DFT results

1. Tm-Pt-Cu compound TmPt₂Cu (No. 123): DFT (r2SCAN) (remark: 4f moments left out) net magnetization 0.00 μB/atom
2. BaSiF₆ (No. 166): hybrid DFT (HSE06) net magnetization 0.00 μB/atom
3. iron cobalt boride (Fe₃CoB₄) (No. 38): DFT (r2SCAN) net magnetization 0.77 μB/atom
4. Sc-V-Al compound ScV₂Al₄ (No. 139): DFT (r2SCAN) net magnetization 0.00 μB/atom
5. magnesium niobium oxide (Mg₃Nb₆O₁₁) (No. 164): DFT (PBEsol) net magnetization 0.00 μB/atom
6. Au-Tl-Bi compound Au₂TlBi₂ (No. 12): DFT (r2SCAN) net magnetization 0.00 μB/atom
7. lead magnesium aluminum telluride (Pb₇MgAl₁₆Te₃₂) (No. 97): HSEsol net magnetization 0.00 μB/atom
8. ordered Ba₀.₅Sr₀.₅TiO₃ (No. 107): r2SCANh net magnetization 0.00 μB/atom
9. SiTe (No. 160): DFT (r2SCAN) net magnetization 0.00 μB/atom
10. barium niobium sulfide (Ba₂NbS₄) (No. 139): DFT (r2SCAN) net magnetization 0.00 μB/atom
11. C15 ScAl₂: DFT (PBEsol) net magnetization 0.00 μB/atom
12. ZnTeO₄ (No. 65): DFT (r2SCAN) net magnetization 0.00 μB/atom